DFT results

Formula; Symmetry; System; Method; Remark; Result
ordered Ge1.5Si1.5C4; R3m; -; LDA; -; "calculated maximum gap around the Fermi energy 0.648 eV; calculated gap between the highest occupied and lowest unoccupied levels 0.648 eV"
Ta-Co-Al compound TaCoAl2; P4/mmm; (110)-oriented surface, 10.0 Å thick layer; r2SCAN; -; "near-Fermi-level density of states (DOS, window half-width ≈ 0.2 eV) 0.446 states/eV per atom; spin polarization near the Fermi level -4.40 %; maximum local spin moment 1.292 Bohr magnetons"
ordered K0.25Rb0.75Cl2F; I4/mmm; -; HSE12; -; calculated energy band gap 4.74 eV
Ti2In2N (titanium indium nitride); R-3m; neutral In-on-Ti antisite defect, 35-atom supercell, referenced to the pure elements; r2SCAN+D3(BJ)-ATM; doubtful: it includes the strain energy of another functional's geometry; E_f 3.29 eV
Hf4C2AsSe; P-6m2; -; r2SCAN; -; atomic volume 15.8 Å^3/atom
V-W-Ir compound V4WIr5; P4/mmm; (110)-oriented surface, 7.7 Å thick layer; HISS; -; near-Fermi-level density of states (DOS, window half-width ≈ 0.2 eV) 0.710 states/eV per atom
Ce-Pt-Bi compound Ce3Pt3Bi4; I-43d; substitutional Ge on the Bi site, 1 in every 16 substituted; PBEsol; -; "cell length a 9.877 Å; mean distance between the dopant and its 3 nearest neighbours 2.565 Å; per-atom volume change ΔV/V0 -0.914 %"
ordered CdS0.875Se0.125; P3m1; neutral Se-on-S antisite defect (site 1 of 7), 48-atom supercell, referenced to the pure elements; PBEsol+D3(BJ); doubtful: it includes the strain energy of another functional's geometry; E_f 0.50 eV